Simulation summary

Formula	Symmetry	System	Functional	Remark	Result
ZnSiBiSb	I2_12_12_1	-	r2SCAN	-	isotropic shear modulus μ (Hill approximation) 30.06 GPa; aggregate Young's modulus Y (VRH) 75.49 GPa; VRH Poisson's ratio 0.256; speed of sound (longitudinal, polycrystalline) 3.870 km s⁻¹; polycrystalline transverse sound velocity 2.217 km s⁻¹; Debye temperature from elastic wave velocities 239.2 K
Rh3GaC	Pm-3m	-	r2SCAN	-	isotropic shear modulus μ (Hill approximation) 81.20 GPa; aggregate Young's modulus Y (VRH) 218.8 GPa; C11 389.9 GPa; C12 162.8 GPa; C44 64.70 GPa; VRH Poisson's ratio 0.347
Pd3CuSr2P4	P-4m2	-	PET-OMat-S (machine-learned potential)	-	isotropic shear modulus μ (Hill approximation) 37.29 GPa; aggregate Young's modulus Y (VRH) 98.67 GPa; C11 137.3 GPa; C12 60.36 GPa; C13 74.10 GPa; C33 146.9 GPa
ordered Mg0.75Hg0.25Se	Pmm2	lattice parameters set to Cd3HgSe4 values	SevenNet-l3i5 (machine-learned potential)	-	isotropic shear modulus μ (Hill approximation) 17.72 GPa; aggregate Young's modulus Y (VRH) 45.08 GPa; VRH Poisson's ratio 0.273; speed of sound (longitudinal, polycrystalline) 3.737 km s⁻¹; polycrystalline transverse sound velocity 2.090 km s⁻¹; Debye temperature from elastic wave velocities 222.5 K
PtFeRuV	Pmmm	-	MACE-MPA-0 (machine-learned potential)	-	isotropic shear modulus μ (Hill approximation) 114.3 GPa; aggregate Young's modulus Y (VRH) 293.0 GPa; VRH Poisson's ratio 0.282; speed of sound (longitudinal, polycrystalline) 5.509 km s⁻¹; polycrystalline transverse sound velocity 3.035 km s⁻¹; Debye temperature from elastic wave velocities 423.1 K
ZnMg3CsPAs2	Pmm2	-	MACE-MPA-0+D3(BJ) (machine-learned potential)	-	isotropic shear modulus μ (Hill approximation) 19.60 GPa; aggregate Young's modulus Y (VRH) 48.09 GPa; VRH Poisson's ratio 0.227; speed of sound (longitudinal, polycrystalline) 3.771 km s⁻¹; polycrystalline transverse sound velocity 2.241 km s⁻¹; Debye temperature from elastic wave velocities 255.9 K
GaPt2Ag2	Immm	-	PET-MAD-S 1.6 (machine-learned potential)	-	isotropic shear modulus μ (Hill approximation) 22.36 GPa; aggregate Young's modulus Y (VRH) 63.08 GPa; VRH Poisson's ratio 0.410; speed of sound (longitudinal, polycrystalline) 3.397 km s⁻¹; polycrystalline transverse sound velocity 1.325 km s⁻¹; Debye temperature from elastic wave velocities 171.9 K
Zr8Ti	P6/mmm	-	MACE-MPA-0 (machine-learned potential)	-	isotropic shear modulus μ (Hill approximation) 36.19 GPa; aggregate Young's modulus Y (VRH) 95.88 GPa; C11 151.9 GPa; C12 75.85 GPa; C13 53.85 GPa; C33 151.5 GPa
Cu2NiCo3	Amm2	-	EAM (force field)	-	isotropic shear modulus μ (Hill approximation) 66.38 GPa; aggregate Young's modulus Y (VRH) 175.2 GPa; VRH Poisson's ratio 0.319; speed of sound (longitudinal, polycrystalline) 5.308 km s⁻¹; polycrystalline transverse sound velocity 2.734 km s⁻¹; Debye temperature from elastic wave velocities 406.2 K
NiIr3	P4/mmm	-	PET-OMat-S (machine-learned potential)	-	isotropic shear modulus μ (Hill approximation) 168.7 GPa; aggregate Young's modulus Y (VRH) 424.7 GPa; C11 546.9 GPa; C12 155.2 GPa; C13 212.4 GPa; C33 402.8 GPa
Al6Co5Pt	Cmmm	-	r2SCAN	doubtful	isotropic shear modulus μ (Hill approximation) 100.7 GPa; aggregate Young's modulus Y (VRH) 255.3 GPa; VRH Poisson's ratio 0.267; speed of sound (longitudinal, polycrystalline) 6.478 km s⁻¹; polycrystalline transverse sound velocity 3.651 km s⁻¹; Debye temperature from elastic wave velocities 529.2 K
TaSTe	F-43m	lattice parameters set to HfSTe values	PET-OMat-S (machine-learned potential)	-	isotropic shear modulus μ (Hill approximation) 9.91 GPa; aggregate Young's modulus Y (VRH) 26.29 GPa; C11 40.06 GPa; C12 17.90 GPa; C44 9.20 GPa; VRH Poisson's ratio 0.327
ZnAu6Sc	C2/m	ordered variant in C2/m	MACE-MPA-0 (machine-learned potential)	-	isotropic shear modulus μ (Hill approximation) 17.60 GPa; aggregate Young's modulus Y (VRH) 50.26 GPa; maximum phonon frequency at Γ (simulation cell) 183.3 cm^-1; relative energy E_rel (reference: P4/mmm ordering) 6.018 meV/atom; VRH Poisson's ratio 0.428; speed of sound (longitudinal, polycrystalline) 3.039 km s⁻¹
KCs2AsF6	Fm-3m	-	PBEsol+D3(BJ)	-	isotropic shear modulus μ (Hill approximation) 19.23 GPa; aggregate Young's modulus Y (VRH) 50.18 GPa; C11 89.44 GPa; C12 19.54 GPa; C44 12.59 GPa
Cs2MnBr4	I4/mmm	-	MACE-MPA-0 (machine-learned potential)	not the ground state	isotropic shear modulus μ (Hill approximation) 5.31 GPa; aggregate Young's modulus Y (VRH) 12.68 GPa; C11 21.11 GPa; C12 4.24 GPa; C13 2.66 GPa; C33 7.96 GPa
In2Zn5Se8	I-4m2	-	SevenNet-0 (machine-learned potential)	-	isotropic shear modulus μ (Hill approximation) 17.50 GPa; aggregate Young's modulus Y (VRH) 45.81 GPa; C11 68.33 GPa; C12 19.88 GPa; C13 32.52 GPa; C33 53.07 GPa